formula & space group & system & functional & remark & formation energy [eV] & experiment \\
\hline
ScInN2 & Amm2 & neutral In vacancy (site 3 of 3), 24-atom cell, from the pure elements & MACE-MPA-0+D3(BJ) (machine-learned potential) & - & 3.25 & - \\
SiO2 & Cm & neutral oxygen vacancy (site 8 of 14), in the oxygen-rich limit, using a cell of 36 atoms & TPSS & doubtful: it includes the strain energy of another functional's geometry & 5.24 & - \\
AlNaGe & P4/nmm & neutral sodium vacancy, 24 atoms per supercell, pure elements as reference & PBEsol & doubtful: it includes the strain energy of another functional's geometry & 1.00 & - \\
Ni4AlLiSe8 & I-4m2 & neutral selenium on the nickel site, 28 atoms per supercell, pure elements as reference & PBEsol & - & 1.54 & - \\
Ti2CN & P4/mmm & neutral carbon vacancy, 32 atoms per supercell, pure elements as reference & WC & doubtful: it includes the strain energy of another functional's geometry & 0.92 & - \\
SnMg14Li & Amm2 & neutral magnesium vacancy (site 6 of 7), 32 atoms per supercell, pure elements as reference & PBEsol & - & 0.69 & - \\
Ga2InN3 & I-4m2 & neutral gallium vacancy, 30 atoms per supercell, pure elements as reference & PET-OMat-S (machine-learned potential) & - & 7.04 & - \\
SnTiSe4 & P3m1 & neutral tin vacancy, 24 atoms per supercell, pure elements as reference & optB88-vdW & doubtful: it includes the strain energy of another functional's geometry & 2.15 & - \\
Al4CoIr & P4/mmm & neutral aluminum vacancy, 24 atoms per supercell, pure elements as reference & PBEsol & - & 2.03 & - \\
Cu2O & Cmme & neutral copper vacancy (site 2 of 2), +2.4% biaxial (110) strain, 24-atom supercell, O-rich conditions & PBE & - & -0.13 & - \\
BaHg & Pm-3m & neutral Ba vacancy, 32-atom cell, Hg-rich & r2SCAN & - & 0.69 & - \\
fcc Ti & - & neutral monovacancy, 27 atoms per supercell, pure elements as reference & PBEsol & - & 2.04 & Ti (P63/mmc): vacancy formation energy 1.27 eV \\
SiGe5N8 & I-4 & neutral Ge vacancy (site 1 of 2), 28-atom cell, from the pure elements & optB86b-vdW & doubtful: it includes the strain energy of another functional's geometry & 7.99 & - \\
B1 ScN & - & neutral interstitial oxygen atom, in the nitrogen-rich limit, using a cell of 32 atoms & PBE & - & 1.34 & - \\
SnGe9 & Cm & neutral germanium vacancy (site 7 of 9), in the tin-rich limit, using a cell of 30 atoms & PBE & doubtful & 1.80 & - \\
B4SbP3 & P-43m & neutral phosphorus vacancy, 32 atoms per supercell, pure elements as reference & MS2 & doubtful: it includes the strain energy of another functional's geometry & 5.66 & - \\
LaAlSi & I41md & neutral La-on-Al antisite, 30-atom cell, from the pure elements & PBE & - & 2.51 & - \\
β-Ag2Te & P21/c & neutral Ag vacancy (8-fold site), 24-atom cell, Ag-rich & optB88-vdW & doubtful: it includes the strain energy of another functional's geometry & 0.10 & - \\
Ag2Ba2CS & P-6m2 & neutral interstitial lithium atom, 24 atoms per supercell, pure elements as reference & PBE+D3 & doubtful: it includes the strain energy of another functional's geometry & 1.46 & - \\
NiCoV2Si2 & P-4m2 & neutral native cobalt interstitial, 24 atoms per supercell, pure elements as reference & r2SCAN & doubtful: it includes the strain energy of another functional's geometry & 0.00 & - \\
ZrCo2Si2 & I4/mmm & neutral cobalt vacancy, 25 atoms per supercell, pure elements as reference & PBEsol & - & 1.56 & - \\
WN & P63/mmc & neutral W vacancy (site 2 of 2), 32-atom cell, N-rich & PBEsol & - & -2.09 & - \\
SnAg4Li2Ge & R-3m & neutral silver on the germanium site, 32 atoms per supercell, pure elements as reference & PET-OMAD-S (machine-learned potential) & - & 0.16 & - \\
Nb2TiHfN4 & Pmm2 & neutral titanium vacancy, 32 atoms per supercell, pure elements as reference & PET-OMat-S (machine-learned potential) & - & 3.64 & - \\
Ta4GeC3 & P-43m & neutral carbon vacancy, 64 atoms per supercell, pure elements as reference & optB88-vdW & doubtful: it includes the strain energy of another functional's geometry & 1.98 & - \\
Zn2TeSe & P-4m2 & neutral zinc on the tellurium site, 32 atoms per supercell, pure elements as reference & PBE+D3(BJ) & doubtful: it includes the strain energy of another functional's geometry & 2.59 & - \\
ZnSe & - & neutral zinc on the selenium site, in the zinc-rich limit, using a cell of 32 atoms & PBE+D3(BJ) & doubtful: it includes the strain energy of another functional's geometry & 4.82 & - \\
Sn2AlLiO6 & R3 & neutral lithium on the tin site (site 1 of 2), 40 atoms per supercell, pure elements as reference & PBE+D3 & doubtful: it includes the strain energy of another functional's geometry & 4.67 & - \\
Zr6CN5 & P-3m1 & neutral zirconium vacancy (site 2 of 3), 36 atoms per supercell, pure elements as reference & PET-MAD-S 1.6 (machine-learned potential) & - & 3.14 & - \\
AlSb & - & neutral aluminum vacancy, in the aluminum-rich limit, using a cell of 32 atoms & PET-OMat-S (machine-learned potential) & - & 2.56 & - \\
rock-salt PbS & - & neutral sulfur vacancy, in the lead-rich limit, using a cell of 32 atoms & MACE-MPA-0 (machine-learned potential) & - & 1.00 & - \\
FeSi-type CrSi & - & neutral interstitial hydrogen atom, in the silicon-rich limit, using a cell of 32 atoms & r2SCAN & doubtful: it includes the strain energy of another functional's geometry & -0.92 & - \\